First-principles data

## WPt5Zn4 intermetallic (No. 123), (110) surface, 7.9 Å film
PET-OMat-S (machine-learned potential) results
surface energy σ: 1.70 J m-2

## (001)-oriented SrPO3F surface (No. 14), 10.3 Å film
r2SCAN meta-GGA results
surface energy σ: 0.38 J m-2

## SrZn2Sn2 intermetallic (No. 11), (100) surface, 14.0 Å film
DFT (PBEsol) results
surface energy σ: 0.66 J m-2

## Y3AgZn2 intermetallic (No. 123), (101) surface, 13.4 Å film
r2SCAN+D3(BJ)-ATM results
surface energy σ: 1.54 J m-2

## InGa2Sn intermetallic (No. 129), (100) surface, 7.4 Å film
DFT-LDA results
remark: doubtful: it includes the strain energy of another functional's geometry
surface energy σ: 0.45 J m-2

## NiCu8 (I4/mmm), (001) surface, 3.6 Å film
MEAM (force field) results
surface energy σ: 1.39 J m-2

## InBi intermetallic (No. 187), (11-20) surface, 15.4 Å film
optPBE-vdW results
remark: doubtful: it includes the strain energy of another functional's geometry
surface energy σ: 0.39 J m-2

## Sr4CaS5 (I4/mmm), (100) surface, 6.3 Å film
PET-OMAD-S (machine-learned potential) results
surface energy σ: 0.93 J m-2